Computed values

Within GGA-PBE, scandium nitride (Fm-3m) (at the lattice parameters of TbN) is found to have a Poisson's ratio (Voigt–Reuss–Hill average) of 0.155.

In experiments on Sn (Fd-3m), the Debye temperature is 210 K (gray, calorimetric, low-temperature limit). In experiments on Sn (I41/amd), the Poisson's ratio is 0.33 (293 K, annealed), the longitudinal speed of sound is 3380 m/s (293 K) and the transverse speed of sound is 1670 m/s (298 K, rolled). In experiments on Sn (bct, I41/amd), the Vickers hardness is 5 kgf/mm² (annealed). Within GGA-PBEsol, alpha-Sn (Fd-3m) is found to have a Poisson's ratio (Voigt–Reuss–Hill average) of 0.277, an empirical Vickers hardness estimate of 3.348 GPa, a speed of sound (longitudinal, polycrystalline) of 3.560 km s⁻¹, a transverse elastic wave velocity in the polycrystal of 1.976 km s⁻¹ and a ΘD (elastic) of 200.9 K.